Computed values

Pb4LuSb3O13 (space group R3m)
functional: hybrid DFT (HSE06)
computed direct band gap: 3.06 eV
computed SOC-corrected band gap: 2.34 eV
computed smallest same-k valence-to-conduction gap with SOC: 2.93 eV